DFT results

We ran r2SCAN+rVV10//rev-vdW-DF2 on NH$_{3}$ on Cp-precovered Ru(0001) (1.3 Cp/nm²) (surface cell area 1.59 nm²) (remark: the same calculation in rev-vdW-DF2 missed its lab check on clean surfaces; the clean surface's cell may differ in width) and found that its ΔE$_{ads}$ relative to the clean surface (positive = weaker adsorption) is 0.17 eV.

We ran rev-vdW-DF2 on H adatom on Mo(110) precovered with 1.7 C$_{6}$H$_{6}$ per nm² (surface cell area 1.75 nm²) (remark: this method missed its lab check on clean surfaces; the clean surface's cell may differ in width) and found that its ΔE$_{ads}$ relative to the clean surface (positive = weaker adsorption) is -0.01 eV.